Computed values

Compound & System & Method & Remark & Result \\
\hline
clean Ge(001)-(2×1) surface & band of the twist of SiH2 bonded to Ge and Si (mixed with the rock of SiH3 bonded to Si; wag of SiH2 bonded to Ge and Si; one mode per cell) at the reacting site after the step Si2H6(g) → Si2H5* + H* (at neighbouring atoms of two dimers in one row (bare Ge and bare Ge)), 2.6 nm² cell & rev-vdW-DF2 & not checked against measurements; the product may have lower forms & infrared intensity per cell for polarization perpendicular to the surface 6.3 km/mol \\
Lu-doped wurtzite Al0.67Sc0.33N with Lu on 4.17% of cation sites & stress-free, one quasi-random Al30Sc16Lu2N48 cell, single domain & r²SCAN+rVV10 & not checked against measurements & piezoelectric stress constant e33 2.64 C/m2; piezoelectric stress constant e31 -0.76 C/m2; piezoelectric stress constant e15 -0.23 C/m2; substrate-clamped piezoelectric coefficient (e31,f) -2.59 C/m2 \\
(0001) face of ruthenium with 25% of its hcp hollows filled by oxygen in a 2×2 superstructure & surface Ru atom (bonded to 9 Ru, and to O of the adsorbate; 1.2 Å below the adsorbate-free surface's top heavy atom) beside intact adsorbed acetylacetone (enol), coverage 0.99 per nm² & PBEsol ΔSCF on r²SCAN+rVV10 geometries & its lab check passed, but had no case like this & binding energy of the Ru 3d5/2 photoemission line (zero at the Fermi level, calibrated using one measured line) 279.77 eV; Ru 3d5/2 core-level shift with respect to the substrate line -0.22 eV \\
Lu-doped wurtzite GaN with Lu on 16.7% of cation sites & (0001) film at +3% biaxial strain, one quasi-random Ga40Lu8N48 cell & LDA & not checked against measurements & ε⊥^S (static, E ⊥ c) 11.18; κ33 (static, fixed strain) 13.26 \\